First-principles data

According to optB88-vdW//rev-vdW-DF2, the reaction PhEt* + O* → cyclo[C(CHCH3)CHCHCHCHCH]* + OH* on Ru(0001) (PhEt: ethylbenzene) (remark: not checked against measurements) has a reaction energy relative to isolated adsorbed species, without coadsorbate interactions of 0.15 eV.
According to optB88-vdW//rev-vdW-DF2, the reaction cyclo[CH2CH2CH2CHCHCH]* → chd* + H* on Si-terminated tetragonal MoSi2(112) (chd: 1,3-cyclohexadiene) (remark: not checked against measurements) has a reaction energy relative to isolated adsorbed species, without coadsorbate interactions of -0.32 eV.
At the r2SCAN+rVV10 level, the reaction SiH3* → SiH2* + H* (decomposition of an adsorbed fragment; the group's H moves to a surface Si atom that is three or more bonds from its site, and its Si atom bonds to a surface Si atom that is two bonds from its site) at the two atoms of one dimer (Si-SiH3 and Si-H) on Si(001)-2×1 surface with a single subsurface C atom beneath the reactive site, otherwise clean (surface cell area 2.36 nm²) (remark: not checked against measurements; a state with two lone dangling bonds may have a lower, spin-polarized form) shows an energy change of the reaction of -1.28 eV.
At the RPBE//rev-vdW-DF2 level, AlH₂(acac)* → AlH₂* + acac* on IrAl(110) (Al/Ir termination) (acac: acetylacetonate) (remark: this method puts whole depositions too far uphill; a bond is so stretched that an adsorbate may be little more than its pieces) shows a reaction energy relative to isolated adsorbed species, without coadsorbate interactions of 2.27 eV.
According to RPBE//r2SCAN+rVV10, the reaction CoCp(CO)2 → Co(CO)2* + C5H5* (CoCp(CO)2 = dicarbonyl(cyclopentadienyl)cobalt) on bare TiN(100) slab (1.16 nm² surface unit cell) (remark: not checked against measurements) has a ΔE_rxn (separated reactants → adsorbed products) of 1.16 eV.
At the rev-vdW-DF2 level, the surface reaction CH₂NCH* → CH₂NC* + H* on the Si-terminated IrSi(011) surface (axes b < a < c) (remark: not checked against measurements) shows a reaction energy relative to isolated adsorbed species, without coadsorbate interactions of -0.06 eV.
According to r2SCAN+rVV10//rev-vdW-DF2, the reaction Ti(Cp)* + H* → Ti* + CpH* on Si-terminated TiSi(210) (axes b < c < a) (remark: this method puts whole depositions too far uphill) has a reaction energy relative to isolated adsorbed species, without coadsorbate interactions of 2.37 eV.
According to rev-vdW-DF2//r2SCAN+rVV10, the reaction Hf(NMe2)4 → Hf(NMe2)3* + NMe2* (Hf(NMe2)4 = tetrakis(dimethylamido)hafnium) at a full inhibitor layer of pyridine (bound by pyridine → C5H4N* + H*; 3.8 per nm²), less one molecule per cell, on bare C54-phase TiSi₂(001) (1.57 nm² surface unit cell) (remark: not checked against measurements; the inhibitors move aside, over an unknown barrier; the slab has a lower form) has a ΔE_rxn (separated reactants → adsorbed products) of 0.90 eV.
According to RPBE//rev-vdW-DF2, H abstraction from adsorbed cyclo[CCH₂CH₂CHCHCHCH₂CH] giving adsorbed cyclo[CCH₂CHCHCHCHCH₂CH] and adsorbed H on Al-terminated θ-CuAl₂(001) (remark: not checked against measurements) has a reaction energy relative to isolated adsorbed species, without coadsorbate interactions of 0.42 eV.
At the RPBE//rev-vdW-DF2 level, the reaction Ta(NH3)I4* → TaI4* + NH3* on N-terminated ε-TaN(10-11) (remark: this method puts whole depositions too far uphill) shows a reaction energy relative to isolated adsorbed species, without coadsorbate interactions of -0.54 eV.
According to RPBE//rev-vdW-DF2, AlH(CH₃)(a) → AlH(a) + CH₃(a) at the Al-terminated Al₃Ti(110) surface (remark: this method puts whole depositions too far uphill) has a reaction energy relative to isolated adsorbed species, without coadsorbate interactions of 0.55 eV.
At the r2SCAN+rVV10 level, the reaction Si-O + H2 → Si-H + H-O of one molecule with one Si-O bond in vitreous SiO₂ (one representative site, d(Si–O) = 1.63 Å, ∠Si–O–Si = 128°, attacked Si bound to 4 O, leaving O to 2 Si) (remark: this method missed its lab check on reaction energies; a learned potential made the glass) shows a Δ_rE relative to the infinitely separated molecule and glass, negative if exoergic of 1.61 eV.
At the rev-vdW-DF2 level, the reaction CCO* → CO* + C* on Mo(321) (remark: not checked against measurements) shows a reaction energy relative to isolated adsorbed species, without coadsorbate interactions of 0.04 eV.
According to HSE06-D3(BJ)//r2SCAN+rVV10, the reaction N-H* + Ru(tmm)(CO)3 → N-Ru(CO)3(tmm·H)* (Ru(tmm)(CO)3 = tricarbonyl(trimethylenemethane)ruthenium) at a full inhibitor layer of pivalic acid (bound by tBuCOOH + NH2* → C5H9O2* + NH3; 3.4 per nm²), less one molecule per cell, on amorphous Si₃N₄ with 4.3×10¹⁴ cm⁻² NH₂ and 4.3×10¹⁴ cm⁻² NH (1.16 nm² surface unit cell) (remark: not checked against measurements; its edge-sharing tetrahedra may be unusually reactive; one patch of a glass that a learned potential made; the slab has a lower form) has a ΔE_rxn (separated reactants → adsorbed products) of 1.23 eV.
At the r2SCAN+rVV10 level, the reaction O-H* + Ru(EtCp)2 → O-Ru(EtCp)* + EtCpH (Ru(EtCp)2 = bis(ethylcyclopentadienyl)ruthenium) at a full inhibitor layer of (dimethylamino)trimethylsilane (bound by SiMe3(NMe2) + H* → SiC3H9* + C2H7N; 2.7 per nm²), less one molecule per cell, on amorphous Al₂O₃ with 7.2 OH per 100 Å² of surface (1.11 nm² surface unit cell) (remark: not checked against measurements; one patch of a glass that a learned potential made; the slab has a lower form) shows a ΔE_rxn (separated reactants → adsorbed products) of 0.61 eV and a net reaction energy with reactants and products at infinite separation of 2.04 eV.
At the optB88-vdW//rev-vdW-DF2 level, the reaction CH3CH2CH3* → CH3CH2CH2* + H* on Si-terminated tetragonal WSi2(112) (remark: not checked against measurements) shows a reaction energy relative to isolated adsorbed species, without coadsorbate interactions of -0.85 eV.
At the rev-vdW-DF2//r2SCAN+rVV10 level, the reaction Ru(dmbd)(CO)3 → Ru(CO)3* + dmbd* (Ru(dmbd)(CO)3 = tricarbonyl(2,3-dimethylbutadiene)ruthenium) on clean Pt(111) surface (1.07 nm² surface unit cell) (remark: not checked against measurements; its electronic state is in doubt) shows a ΔE_rxn (separated reactants → adsorbed products) of -1.48 eV.
At the HSE06-D3(BJ)//r2SCAN+rVV10 level, the etch step (*Si)Si(OH)3 → *Si(OH) + Si(OH)2(g) (Si(OH)2 leaving) on Si(111), with one H on each top Si atom (1.15 nm² cell) (remark: r2SCAN+rVV10 missed its lab check on desorption) shows a reaction energy to separated products of 2.36 eV.
At the rev-vdW-DF2 level, the surface reaction Si₃H₈(ads) + F(ads) → SiH₃SiH₂SiH₂(ads) + HF(ads) on Si-terminated PtSi(011) (lattice parameters b < a < c) (remark: not checked against measurements) shows a reaction energy relative to isolated adsorbed species, without coadsorbate interactions of 0.84 eV.
At the r2SCAN+rVV10//rev-vdW-DF2 level, the reaction Ir(MeCp)(cod)* → Ir(cyclo[CCH2CH2CHCHCH2CH2CH])(MeCp)* + H* on Ir(111) (cod: 1,5-cyclooctadiene) (remark: this method puts whole depositions too far uphill) shows a reaction energy relative to isolated adsorbed species, without coadsorbate interactions of -3.00 eV.
At the r2SCAN+rVV10 level, the reaction SiH3(NSi2H6) → SiH2(NSi2H6)* + H* on clean W(110) surface (1.13 nm² surface unit cell) (remark: not checked against measurements) shows a ΔE_rxn (separated reactants → adsorbed products) of -7.32 eV.
According to r2SCAN+rVV10, the reaction H2(g) + Cl* → H* + HCl(g) (exchange with a surface group; the two bonds swap partners) at a surface Ge atom next to Si on Cl-passivated Si(001)-(2×1) (surface cell area 2.36 nm²) (remark: not checked against measurements; other bonds change too) has a net reaction energy including product desorption, from separated reactants to separated products of 0.54 eV, a reaction energy to the adsorbed product state, referenced to the separated reactants, before desorption of 0.40 eV and a desorption energy E_des (gaseous product) of 0.15 eV.
According to optB88-vdW//r2SCAN+rVV10, the reaction MoO2(acac)2 → MoO2(acac)* + acac* (MoO2(acac)2 = bis(acetylacetonato)dioxomolybdenum) on amorphous TiO₂ with 4.1 OH per 100 Å² of surface (1.46 nm² surface unit cell) (remark: not checked against measurements; one patch of a glass that a learned potential made) has a ΔE_rxn (separated reactants → adsorbed products) of -2.16 eV.
According to RPBE//rev-vdW-DF2, the CH₃N(CH₃)CH₂CHN(CH₃)CH₃* + O* → CH₃N(CH₃)CHCHN(CH₃)CH₃* + OH* step on the (0001) surface of Co (remark: not checked against measurements) has a reaction energy relative to isolated adsorbed species, without coadsorbate interactions of 0.15 eV.